[RPBE//r²SCAN+rVV10] fluorinated α-Al2O3 (0001) surface with an F coverage of 15.3 nm⁻², ligand transfer F* + SiBr4 → Br* + SiFBr3, which hands Br to a top Al atom (originally bonded to 3 O and 3 F), 1.37 nm² supercell (remark: not checked against measurements; a surface atom is also pulled from its site): ΔE from separated reactants to adsorbed products, prior to desorption = 1.90 eV
[RPBE//rev-vdW-DF2] elementary step cyclo[CH(SiH)CHCHCHCH]* → cyclo[CH(Si)CHCHCHCH]* + H* on tetragonal MoSi2(110) with mixed Mo/Si termination (remark: not checked against measurements): ΔE_rxn (species adsorbed separately) = 0.09 eV
[r²SCAN+rVV10//rev-vdW-DF2] the reaction SiH2I2* → SiH2I* + I* on Si-terminated PtSi(011) (axes b < a < c) precovered with 3.8 CH3 per nm², 1.58 nm² cell (remark: not checked against measurements): ΔE_rxn (species adsorbed separately) = -1.83 eV
[HSE06-D3(BJ)//r²SCAN+rVV10 with a ωB97M-V cluster correction] NH2/NH-terminated β-Si3N4(0001) (6.0 and 6.0 nm⁻², respectively), reaction N-AlEt2* + NH3 + NH3 → N-AlEt(NH2)* + C2H6 + NH3 (co-reactant's ligand exchange; following N-H* + AlEt3 → N-AlEt2* + C2H6; the grafted Al is bonded to one N and two NH2 of the surface), cell area 1.50 nm² (remark: not checked against measurements): ΔE_rxn (separated reactants → separated products) = -0.53 eV, reaction energy ΔEr before product desorption, referenced to the separated reactants = -1.06 eV, joint desorption energy of the two gaseous products = 0.53 eV
[rev-vdW-DF2] reaction HfH(NH2)CpCl2* → Hf(NH2)CpCl2* + H* on Hf/N-terminated HfN(100) (remark: this method puts whole depositions too far uphill): ΔE_rxn (species adsorbed separately) = 0.30 eV
[r²SCAN+rVV10//rev-vdW-DF2] SiH2Cl2(ads) → SiHCl2(ads) + H(ads) on Si-terminated NiSi2(111), PF3-precovered at 1.7 nm⁻², supercell area of 1.15 nm² (remark: not checked against measurements; an adsorbed state may be short-lived): ΔE_rxn (species adsorbed separately) = -1.10 eV
[rev-vdW-DF2] Si3H8(ads) → SiH3SiH2SiH2(ads) + H(ads) on Si-terminated NbSi2(10-12), CH3-precovered at 7.8 nm⁻², supercell area of 1.53 nm² (remark: not checked against measurements; the surface itself rearranges; it may split as it lands; an adsorbed state may be short-lived; may include a further rebuilding of the surface): ΔE_rxn (species adsorbed separately) = -0.31 eV
[RPBE//rev-vdW-DF2] reaction AlCpCl* → Al(Cp)* + Cl* on Al/Cu-terminated η2-CuAl(001) (axes b < c < a) (remark: this method puts whole depositions too far uphill): ΔE_rxn (species adsorbed separately) = -0.10 eV
[rev-vdW-DF2] N2H4* → 2 NH2* on I-precovered Mo(110) (6.2 I/nm²), supercell area of 1.12 nm² (remark: not checked against measurements): ΔE_rxn (species adsorbed separately) = -2.48 eV
[r²SCAN+rVV10] AlF3/α-AlF3(01-12) with one AlF3 unit added, ligand transfer F* + TiCl4 → Cl* + TiFCl3, which hands Cl to the added Al atom (originally bonded to 5 F; already with 2 Cl in place of as many F), 1.92 nm² supercell (remark: not checked against measurements; other bonds change too; the product has a lower form): ΔE_rxn (separated reactants → separated products) = 0.93 eV, product desorption energy = 2.16 eV
[RPBE//rev-vdW-DF2] CH3CHCH2* → CH3CHCH* + H* step on the (101) face of Al/Cu-terminated θ-CuAl2 (remark: not checked against measurements): ΔE_rxn (species adsorbed separately) = -0.28 eV
[rev-vdW-DF2] conversion of surface-bound Rh(N,N′-dimethylacetamidinato)(CO)2 into Rh(CH3NC(CH3)NCH2)(CO)2* and an adsorbed H atom on a (111) rhodium surface with 23.5 coadsorbed B atoms per nm², 1.57 nm² cell, Me-amd: N,N'-dimethylacetamidinate (remark: this method puts whole depositions too far uphill; the surface itself rearranges; an adsorbed state may be short-lived; the layer rearranges into a lower form than its reference; the layer has a lower arrangement that the search missed; the search may have missed a lower arrangement of the layer): ΔE_rxn (species adsorbed separately) = -1.12 eV